First-principles data

formula & symmetry & system & theory & remark & result \\
\hline
3R-WS2 & R3m & +1.5% shear strain between [1-100] and [11-20] & r2SCAN+D3(BJ) & - & E_strained − E_unstrained 1.255 meV per atom; σ_shear 1.486 GPa \\
Ga2Al3N5 & R3m & biaxially strained by -2.4% in the (0001) plane & r2SCAN & - & E_strained − E_unstrained 20.87 meV per atom; average in-plane stress (tensile positive) -13.11 GPa \\
Ga3PSb2 & P3m1 & [0001]–[11-20] shear strain: +3% & HSE06 & - & E_strained − E_unstrained 2.554 meV per atom; σ_shear 1.049 GPa \\
InVO4-V & - & biaxially strained by +0.75% in the (100) plane & PBEsol & - & E_strained − E_unstrained 0.913 meV per atom; average in-plane stress (tensile positive) 1.775 GPa \\
YbHgSn & P63mc & biaxially strained by +2% in the (0001) plane & MACE-MPA-0 (machine-learned potential) & - & E_strained − E_unstrained 8.054 meV per atom; average in-plane stress (tensile positive) 2.363 GPa \\
MgAg2Al2 & C2/m & biaxially strained by +2.4% in the (001) plane & LDA & doubtful & E_strained − E_unstrained 5.697 meV per atom \\
TiMnCoSn & F-43m & +3% biaxial strain in (001), no Poisson relaxation & LAK & - & E_strained − E_unstrained 31.72 meV per atom; average in-plane stress (tensile positive) 11.21 GPa \\
MgMnNi4Au2N2 & I4/mmm & biaxially strained by -3% in the (100) plane & MACE-MPA-0 (machine-learned potential) & not the ground state & E_strained − E_unstrained 18.38 meV per atom; average in-plane stress (tensile positive) -8.526 GPa \\